Computed values

Al5AgNi2 (space group P2) / SevenNet-l3i5 (machine-learned potential) / B0 123 GPa
Sn3SiS4Se4 (space group P2/m), -0.75% biaxial strain in the (100) plane / r²SCAN+D3(BJ) / electron band mass 0.38 m_e
Co3RuGeSi3 (space group R3), under biaxial strain of -1% in the (0001) plane / LDA / cell volume per atom 11.3 Å^3/atom
Ni3CoCa2P4 (space group P-4m2) / HSE06 / calculated band gap 0.00 eV